With r2SCAN+rVV10, we obtain for BeCdGe2P4 (I-4) a crystallographic density D_x of 4.11 g/cm³, a formation energy ΔE_cp relative to the most competing phases of 42 meV atom⁻¹ and a cohesive energy of 3.65 eV/atom. With DFT (r2SCAN), we obtain for SrRh₆Si₄ (P-6m2, No. 187) a crystallographic density D_x of 8.39 g/cm³, a formation energy ΔE_cp relative to the most competing phases of -4 meV atom⁻¹, a cohesive energy of 5.74 eV/atom and a density of states at the Fermi level of 0.31 per eV per atom. With r2SCAN+rVV10, we obtain for Sc₂In₄O₉ (P-3c1, No. 165) a crystallographic density D_x of 6.23 g/cm³, a formation energy ΔE_cp relative to the most competing phases of 37 meV atom⁻¹ and a cohesive energy of 5.52 eV/atom. Calculations on La₆Ir₂O (P2₁/c, No. 14) with DFT (r2SCAN) yield a crystallographic density D_x of 8.21 g/cm³, a formation energy ΔE_cp relative to the most competing phases of 30 meV atom⁻¹, a cohesive energy of 5.65 eV/atom and a density of states at the Fermi level of 0.74 per eV per atom. Calculations on FeCo₇ (Im-3m, No. 229) with revTPSS yield a crystallographic density D_x of 9.07 g/cm³ and a density of states at the Fermi level of 1.12 per eV per atom. Calculations on MgSb₂O₆ (P4₂/mnm, No. 136) with DFT (r2SCAN) yield a crystallographic density D_x of 5.99 g/cm³, a formation energy ΔE_cp relative to the most competing phases of -139 meV atom⁻¹ and a cohesive energy of 4.60 eV/atom. When it is measured, the density is 5.99 g/cm³ (byströmite, calculated from X-ray cell). With DFT (r2SCAN), we obtain for Hf₂VAl₃ (P6₃/mmc, No. 194) a crystallographic density D_x of 7.78 g/cm³, a formation energy ΔE_cp relative to the most competing phases of 28 meV atom⁻¹, a cohesive energy of 5.15 eV/atom and a density of states at the Fermi level of 0.25 per eV per atom. Calculations on Na₂S (Pnma, No. 62) with vdW-DF-cx yield a crystallographic density D_x of 2.00 g/cm³ and a formation energy ΔE_cp relative to the most competing phases of 23 meV atom⁻¹. In experiments on Na2S (Fm-3m), the density is 1.86 g/cm³ (298 K). Calculations on Sr₄In₃ (R-3, No. 148) with DFT (r2SCAN) yield a crystallographic density D_x of 4.68 g/cm³, a formation energy ΔE_cp relative to the most competing phases of 46 meV atom⁻¹, a cohesive energy of 2.51 eV/atom and a density of states at the Fermi level of 0.59 per eV per atom. Calculations on La₅Ni₆In₁₁ (Cmmm, No. 65) with DFT (r2SCAN) yield a crystallographic density D_x of 7.94 g/cm³, a formation energy ΔE_cp relative to the most competing phases of -8 meV atom⁻¹, a cohesive energy of 3.88 eV/atom and a density of states at the Fermi level of 0.33 per eV per atom. Calculations on CaAl₄ (I4/mmm, No. 139) with DFT (r2SCAN) yield a crystallographic density D_x of 2.35 g/cm³, a formation energy ΔE_cp relative to the most competing phases of 1 meV atom⁻¹, a cohesive energy of 3.52 eV/atom and a density of states at the Fermi level of 0.28 per eV per atom. Experiment gives CaAl4 (phase not stated) a density of 2.33 g/cm³ (X-ray density). With DFT (r2SCAN), we obtain for ordered Mn₂Ga₀.₅Al₂.₅ (P4/mmm, No. 123) a crystallographic density D_x of 4.96 g/cm³, a formation energy ΔE_cp relative to the most competing phases of 43 meV atom⁻¹, a cohesive energy of 3.61 eV/atom and a density of states at the Fermi level of 0.33 per eV per atom. Calculations on YTi₂O₅ (Pmn2₁, No. 31) with r2SCAN+U yield a crystallographic density D_x of 4.30 g/cm³. Calculations on Pr2PdSi3 (P6/mmm) with DFT (r2SCAN) yield a crystallographic density D_x of 6.13 g/cm³, a formation energy ΔE_cp relative to the most competing phases of -82 meV atom⁻¹ and a density of states at the Fermi level of 0.46 per eV per atom. With DFT (r2SCAN), we obtain for Sc5OsZn4 (P4/mmm) a crystallographic density D_x of 6.21 g/cm³, a formation energy ΔE_cp relative to the most competing phases of 12 meV atom⁻¹, a cohesive energy of 3.86 eV/atom and a density of states at the Fermi level of 0.61 per eV per atom. With r2SCAN+rVV10, we obtain for CsTmCdTe3 (Cmcm) a crystallographic density D_x of 6.08 g/cm³ and a formation energy ΔE_cp relative to the most competing phases of -17 meV atom⁻¹. As measured, it has a density of 6.036 g/cm³ (orthorhombic, calculated from X-ray cell).